SCAN run on HfZrPt2Ga4 in Amm2 (remark: doubtful: it includes the strain energy of another functional's geometry) finished: formation energy referenced to the Cmcm phases of ZrPtGa2 and HfPtGa2 = -0.096 meV/atom